polar orthorhombic (Pca21) HfO2 with Nd on 6.25% of the cation sites and compensating vacancies on 1.56% of the O sites, (111) film at +2% biaxial strain, one quasi-random Hf30Nd2O63 cell, single domain, axis 1 the long one and 3 along the polarization as counted from fluorite; r2SCAN (remark: not checked against measurements); elastic stiffness constant C44 80 GPa; elastic stiffness constant C55 48 GPa; elastic stiffness constant C66 95 GPa
polar o-phase (Pca21) HfO2 (001) film with 6 layers of metal ions and vacuum on both sides, polar axis c, 1×2 cell, with 2 × (OH⁻ added on the positive face and H⁺ added on the negative face), doped with 1 La for Hf and 1 F for O per 52 Å² cell, dopants in the outermost cation layer at the polarization's positive face; one-shot HSE06 on r²SCAN+rVV10 orbitals and geometries (remark: not checked against measurements; sensitive to the arrangement of H; the k-mesh can miss a band edge); IE (positive polar face) 7.59 eV; ionization energy of the negative polar surface 6.47 eV; E_vac − E_CBM at the positive polar face 2.45 eV; electron affinity χ of the negatively poled surface 1.32 eV; calculated VBM–CBM gap (counting any surface states) 5.14 eV
diamond (100) surface, initially bare with (2×1) symmetric dimers, with 7.9 × 10¹⁴ F atoms/cm² adsorbed, 1.01 nm² surface cell; RPBE//r²SCAN+rVV10 (remark: r2SCAN+rVV10 missed its lab check on level shifts; r2SCAN+rVV10's magnetism here may be an artefact); change in vacuum level on surface modification, aligned to the potential in the slab interior 0.88 eV
wurtzite-type GaN with yttrium substituted on 16.7% of the cation sites, no applied stress, one SQS realization with cell contents Ga40Y8N48; r²SCAN+rVV10 (remark: not checked against measurements); lattice constant a 3.284 angstrom; cell length c 5.246 angstrom
splitting of SiI3N(CH3)2* into N(CH3)2* and SiI3* on the Mo3Si(110) surface with silicon as the outermost layer; harmonic transition-state theory on optB88-vdW//rev-vdW-DF2 (remark: the same calculation in rev-vdW-DF2 missed its lab check on barriers); lg(k_rev/s⁻¹) at 300 °C, site-normalised, unit coverages 0.0; log10 of the reaction probability per gas-surface collision at 300 °C 0.0
BPSG oxide with atomic ratios B/Si = 3/14 and P/Si = 2/14 (simulation cell Si28B6P4O75), reaction B-O + HF → B-F + H-O of one molecule with one B-O bond, at one 1.37 Å bond picked for a low transition state, with the attacked B bonded to 3 O, and the leaving O to 1 B and 1 Si at an angle of 127° to the bond, with the molecule beside it, before it reacts; r²SCAN+rVV10 (remark: the glass is a bond-switching model); distance between the attacked B and the leaving O 1.37 angstrom; distance between the attacked B and the F of the molecule 2.83 angstrom; distance between the F of the molecule and the transferred H 0.95 angstrom; r(leaving O···transferred H) 3.26 angstrom
L21 ScCu2In, at the r2SCAN equilibrium geometry; r²SCAN + SOC; ⟨vF⟩ 6.79 ×10⁵ m/s
elementary step CO2* + * → CO* + O* on Mo(110); harmonic transition-state theory on optB88-vdW//rev-vdW-DF2 (remark: the same calculation in rev-vdW-DF2 missed its lab check on barriers); log₁₀ of the forward rate constant kf (s⁻¹) at 200 °C 11.2; log₁₀ of the forward rate constant kf (s⁻¹) at 300 °C 11.7; log₁₀ of the forward rate constant kf (s⁻¹) at 400 °C 12.0; lg(k_rev/s⁻¹) at 300 °C, site-normalised, unit coverages -2.8; log10 of the reaction probability per gas-surface collision at 300 °C 0.0
+2 charge state of a peroxide created by self-trapping of holes in a-In-Ga-O (In-to-Ga ratio of 3 to 1), location: within a few Å of O (VBM site), original bonds: In 2.03 Å, In 2.05 Å, In 2.21 Å, Fermi level: CBM, reference: defect-free film; DD-PBE0 (remark: a learned potential made the glass; not checked against measurements, and a related check on crystals missed; one site in one model); formation energy at charge +2 3.01 eV
SiH2OCH(CH3)2 adsorbed on Si-terminated C54-TiSi2(111); optB88-vdW//rev-vdW-DF2 (remark: the same calculation in rev-vdW-DF2 missed its lab check); formation energy relative to CH4(g), H2O(g), SiH4(g) and H2(g) 0.41 eV
gas-phase dissociative electron attachment e⁻ + SiH2(OtBu) → SiH2⁻ + OtBu; r²SCAN-D4//ωB97X-D3(BJ) (remark: not checked against measurements); 0 K thermochemical threshold energy 2.53 eV
isolated neutral K–Fe atom pair, best candidate found for the electronic ground state; scalar-relativistic r²SCAN; energy of the highest occupied orbital at an internuclear distance of 0.5 Å -2.09 eV; energy of the highest occupied orbital at an internuclear distance of 0.6 Å -3.83 eV; energy of the highest occupied orbital at an internuclear distance of 0.7 Å -4.03 eV; energy of the highest occupied orbital at an internuclear distance of 0.8 Å -4.38 eV; energy of the highest occupied orbital at an internuclear distance of 0.9 Å -5.75 eV; energy of the highest occupied orbital at an internuclear distance of 1 Å -5.30 eV